Hg2ZnSe3 (11-20) surface (P3m1), d_slab = 10.5 Å
functional: TASK
conduction band minimum below the vacuum level: 4.28 eV

CsInBiH (P3m1), (11-20) surface, 4.8 Å film
functional: DFT-PBEsol
conduction band minimum below the vacuum level: 2.70 eV

barium copper sulfur fluoride (100) surface (P4/nmm), d_slab = 4.0 Å
functional: DFT-r2SCAN
conduction band minimum below the vacuum level: 2.26 eV

NaCNS (010) surface (Pnma), d_slab = 10.0 Å
functional: HSE12s
conduction band minimum below the vacuum level: 1.42 eV